{"compound": "NiRh3Al5O", "space_group": "P-4m2", "method": "r2SCAN", "average volume per atom [Å³ per atom]": 12.6}
{"compound": "Tc3Ge", "space_group": "P63/mmc", "method": "r2SCAN", "remark": "the magnetic order is undecided", "site magnetic moment (max.) [μ_B]": 0.45, "magnetization [T]": 0.00, "magnitude of the spin polarization at the Fermi level [%]": 0.00, "energy advantage of parallel spin alignment over the best alternative arrangement [meV per magnetic atom]": -3}
{"compound": "Ca7GeTe8F48", "space_group": "R3m", "method": "r2SCAN0", "ρ_calc [g/cm^3]": 3.09, "energy above the convex hull of competing phases [meV per atom]": 126}
{"compound": "Li2PbGeS3", "space_group": "R3m", "method": "DD-RSH-CAM with spin-orbit coupling", "computed bandgap [eV]": 1.48}
{"compound": "LiAlC", "space_group": "R-3m", "method": "r2SCAN", "shear modulus G [GPa]": 108, "Young's modulus [GPa]": 245}
{"compound": "Mg2CdTeSe2", "space_group": "Imm2", "method": "HSE06", "computed bandgap [eV]": 2.33}
{"compound": "Zr2CrAl3", "space_group": "R-3m", "system": "(11-23) surface", "method": "r2SCAN", "E_surf [J/m²]": 1.79}
{"compound": "Zn7PtTa16O48", "space_group": "C2/m", "system": "(010) surface", "method": "r2SCAN", "E_surf [J/m²]": 1.11}